First-principles data

## aurostibite (gold diantimonide), crystal structure from r2SCAN
PBEsol results
ρλ at constant λ: 16.4 ×10⁻¹⁶ Ω m²